| crystal | symmetry | method | remark | result |
|---|---|---|---|---|
| trigonal PtAg2O2 | P-3m1, No. 164 | DFT-r2SCAN | - | calculated electronic band gap 0.00 eV |
| hexagonal Ru6SiP2 | P-62m, No. 189 | DFT-r2SCAN | - | volume per atom 13.3 Å³/atom |
| monoclinic TiTe3 | P21/m, No. 11 | rev-vdW-DF2 | - | formation energy per atom -0.42 eV atom⁻¹ |
| LaMgSi | I4/mmm | DFT-r2SCAN | - | calculated density 4.26 g cm⁻³; atomisation energy per atom 4.02 eV atom⁻¹; DOS at the Fermi level 0.428 per eV per atom |
| Pb5Sn4Te10 | C2/m | DFT-PBEsol | - | magnetization M 0.00 μB/atom |
| ThZrIr2Sb2 | I-42d | DFT-HSE06 | - | calculated minimum direct band gap 1.70 eV |
| fourfold vacancy beside La in polar HfO2 at Δμ(O) = −4.15 eV | - | VASP (PBEsol, Makov-Payne) | Fermi level 2 eV below the conduction edge | E^f 1.97 eV |
| fangite (Tl3AsS4) | - | r2SCAN+rVV10 | - | magnetization M 0.00 μB/atom |
| phosphorus-doped CdTe containing 50 mol% ZnTe, with a dopant concentration of 10^18 cm⁻³, after growth in 10^−1 bar of hydrogen at 650 °C and anion share 0.8 followed by annealing at 400 °C | - | VASP (PBEsol) | an upper limit | log₁₀ of the concentration of compensating charges in cm⁻³ 12 |
| GaAs grown in a hydrogen ambient (10^−1 bar, 720 °C, anion share 0) with Cd at a doping level of 10^19.3 cm⁻³ and given a post-growth anneal at 550 °C | - | VASP (PBEsol) | - | log₁₀ of the hole density in cm⁻³ 19.30; log₁₀ of the concentration of compensating charges in cm⁻³ 12.73; chemical potential excess over saturation 0.239 eV |
| monoclinic Sc2KF7 | C2/m, No. 12 | r2SCAN+rVV10 | - | magnetization M 0.00 μB/atom |
| Si: silicon with 3 B and 1 Ga added, and 3 Si removed, in charge state −1, structure c4662f | - | Our DFT code (PBEsol) | - | energy relative to the starting structure 0.82 eV |
| tetragonal MoNa3O4Br | P4/nmm, No. 129 | r2SCAN+U | - | volume per atom 17.1 Å³/atom |
| surface with H3CO–Si(O)(O)–O–Si–Br dimers at a strain of +1% | - | r2SCAN ΔSCF with a full core hole | - | ΔE_B(O 1s) 0.10 eV; Si(2p) core-electron binding energy shift at the right atom 1.67 eV |
| trigonal ZrGaSbO6 | P312, No. 149 | DFT-HSE06 | - | calculated electronic band gap 5.11 eV |
| beryllium-doped GaP containing 20 mol% AlP, with a dopant concentration of 10^17.85 cm⁻³, after growth in 10^−1 bar of hydrogen at 1000 °C and anion share 0.45 followed by annealing at 550 °C | - | VASP (PBEsol) | - | log₁₀ of the hole density in cm⁻³ 17.77; acceptor level E_A 0.0476 eV; log₁₀ of the concentration of compensating charges in cm⁻³ 13.07; chemical potential excess over saturation -1.09 eV |
| spinel SnInCuS4 | Imma, No. 74 | the study of doping limits (r2SCAN+rVV10, against HSE06's band edges) | - | VBM-referenced Fermi energy at the hole-doping limit 0.63 eV; n-type doping limit (E_CBM − E_F) -0.25 eV |
| AlN: AlN with 2 Ge added, and 2 Al and 1 N removed, in charge state +1, structure 6f22fb | - | Our DFT code (PBEsol) | - | energy relative to the starting structure -1.16 eV |
| tetragonal HfSiO4 | I41/amd, No. 141 | GLLB-SC | - | calculated offset of the lowest direct bandgap above the fundamental bandgap with the GLLB-SC functional 0.24 eV |
| monoclinic TiBaRa2O5 | C2/m, No. 12 | DFT-r2SCAN | - | magnetization M 0.00 μB/atom |
| cubic NbFeRa2O6 | Fm-3m, No. 225 | DFT-r2SCAN | - | formation energy per atom -2.74 eV atom⁻¹ |
| orthorhombic PdBa2O3 | Immm, No. 71 | DFT-r2SCAN | - | magnetization M 0.00 μB/atom |
| TaC-gated 1.8 nm HfO2 on 0.5 nm SiO2 IL (Sr ×1 in cap plane, N ×1 in O plane) | - | DFT-PBEsol | - | W_sep 6.48 J m-2 |
| orthorhombic CoAsS | Pmn21, No. 31 | DFT-HSE06 | - | calculated minimum direct band gap 1.77 eV |